First-principles data

monoclinic Ba2Sr3Ge4 (space group P2_1/c) by DFT (r2SCAN) -> magnetic moment 0.2 Bohr magnetons per atom
tetragonal Y4Mg3Fe (space group P4/mmm) by DFT (r2SCAN) -> magnetic moment 0.2 Bohr magnetons per atom
monoclinic FeIr2 (space group Cm) by DFT (r2SCAN) -> magnetic moment 0.0 Bohr magnetons per atom
orthorhombic K4Cu3MgF12 (space group Cmmm) by DFT (r2SCAN) -> magnetic moment 0.1 Bohr magnetons per atom
monoclinic Ni2VSe3 (space group P2_1/m) by r²SCAN+rVV10 -> magnetic moment 0.0 Bohr magnetons per atom
tetragonal CeIrAl4Si2 (space group P4/mmm) by DFT (r2SCAN) -> magnetic moment 0.0 Bohr magnetons per atom
orthorhombic Ca6RuN5 (space group Cmcm) by DFT (r2SCAN) -> magnetic moment 0.0 Bohr magnetons per atom
orthorhombic VW2MnB4 (space group Pmm2) by DFT (r2SCAN) -> magnetic moment 0.3 Bohr magnetons per atom
CoSeO3·2H2O (space group P21/c) by r²SCAN+U -> magnetic moment 0.0 Bohr magnetons per atom
hexagonal TaFe6P4 (space group P-6m2) by DFT (r2SCAN) -> magnetic moment 0.0 Bohr magnetons per atom
tetragonal MgFe4Al8 (space group I4/mmm) by DFT (r2SCAN) -> magnetic moment 0.6 Bohr magnetons per atom
triclinic Eu2As6O11 (space group P1) by DFT (r2SCAN) -> magnetic moment 0.7 Bohr magnetons per atom
orthorhombic RaYbCuS3 (space group Cmcm) by DFT (r2SCAN) -> magnetic moment 0.0 Bohr magnetons per atom
rhombohedral Mn3Ge2 (space group R-3m) by DFT (r2SCAN) -> magnetic moment 0.0 Bohr magnetons per atom
monoclinic C14H12CuN4O4 (space group P2_1/c) by r²SCAN+rVV10 -> magnetic moment 0.0 Bohr magnetons per atom
cubic NiTh6Cl15 (space group Im-3m) by r²SCAN+rVV10 -> magnetic moment 0.0 Bohr magnetons per atom
orthorhombic Y5Sn2Bi2 (space group Cmce) by r²SCAN+rVV10 -> magnetic moment 0.1 Bohr magnetons per atom
orthorhombic MnVF4 (space group Cmmm) by r²SCAN+U -> magnetic moment 0.3 Bohr magnetons per atom
orthorhombic CrRhIr2 (space group Amm2) by DFT (r2SCAN) -> magnetic moment 0.1 Bohr magnetons per atom
Sr8As2N3 (space group C2/m) by r²SCAN+rVV10 -> magnetic moment 0.1 Bohr magnetons per atom
BaCu2AlS4 (space group I222) by DFT (r2SCAN) -> magnetic moment 0.0 Bohr magnetons per atom
MnFeNiAl (space group F-43m) by DFT (r2SCAN) -> magnetic moment 0.9 Bohr magnetons per atom
trigonal KCdUCl6 (space group P-31c) by r²SCAN+U -> magnetic moment 0.3 Bohr magnetons per atom
orthorhombic CrVW2O8 (space group Cmmm) by r²SCAN+U -> magnetic moment 0.6 Bohr magnetons per atom
rhombohedral Li4Y3NpSe8 (space group R-3m) by DFT (r2SCAN) -> magnetic moment 0.0 Bohr magnetons per atom
rhombohedral Mg2CdPuO6 (space group R3) by r²SCAN+U -> magnetic moment 0.2 Bohr magnetons per atom
La3MgN3 (space group P4/mmm) by DFT (r2SCAN) -> magnetic moment 0.0 Bohr magnetons per atom
monoclinic Cu3Nb(PO4)4 (space group Pm) by DFT (r2SCAN) -> magnetic moment 0.1 Bohr magnetons per atom
monoclinic Zn2Ni9O13 (space group C2/m) by r²SCAN+U -> magnetic moment 0.0 Bohr magnetons per atom
monoclinic Mn2(SO4)3 (space group P2_1/c) by r²SCAN+U -> magnetic moment 0.5 Bohr magnetons per atom
monoclinic MgPuCl6 (space group C2/m) by r²SCAN+rVV10 -> magnetic moment 0.5 Bohr magnetons per atom
monoclinic KTcBrCl6 (space group C2) by r²SCAN+rVV10 -> magnetic moment 0.0 Bohr magnetons per atom